Calculated properties

We ran MACE-MPA-0 (machine-learned potential) on InSn5GaBi [P4/mmm] (remark: doubtful: it relaxed to a cell whose proportions differ from the given one's by over 8%) and found that its energy of mixing from In6GaBi and Sn6GaBi in the P4/mmm structure is -0.422 meV/atom.